## SnGe3Te4 [Cm]
HSE06@PBE results
calculated band gap E$_{g}$: 0.38 eV

## Cd2Mg2S3Te [Pmmm]
SevenNet-l3i5 (machine-learned potential) results
G$_{H}$: 26.37 GPa
E$_{VRH}$: 69.65 GPa
VRH Poisson's ratio: 0.321
longitudinal sound speed in the polycrystalline material: 4.583 km/s
polycrystalline shear wave velocity: 2.355 km/s
Debye temperature derived from elastic moduli: 281.5 K